First-principles data

1. O_i in amorphous InGaZnO4, site whose q = 0 optimized structure is a peroxide, cation distances 1.94 Å (Zn) and 2.19 Å (In) for one O, 2.16, 2.20 and 2.30 Å (all In) for the other, n-type limit with EF at the CBM, ½O2 reservoir: DD-PBE0 (remark: a learned potential made the glass; not checked against measurements, and a related check on crystals missed; a single hole may be bound too weakly; one site in one model) E^f (q = -1) -0.11 eV
2. cyclo[CCCHCHCH] adsorbed on Mo(110) precovered with 10.7 O per nm², cell cross-section 1.12 nm^2: r2SCAN+rVV10//rev-vdW-DF2 (remark: the same calculation in rev-vdW-DF2 missed its lab check on clean surfaces; the layer has a lower arrangement that the search missed) formation energy with CH4(g) and H2(g) as reference states 5.76 eV, adsorption energy relative to that on the clean surface (positive = destabilized) 1.13 eV
3. cyclo[C(CH2)CCCCHCH] adsorbed on Ru(10-15): optB88-vdW//rev-vdW-DF2 (remark: the same calculation in rev-vdW-DF2 missed its lab check) formation energy with CH4(g) and H2(g) as reference states 6.67 eV
4. CH2CH_ads on rhodium (111): optB88-vdW//rev-vdW-DF2 (remark: the same calculation in rev-vdW-DF2 missed its lab check) formation energy with CH4(g) and H2(g) as reference states 1.63 eV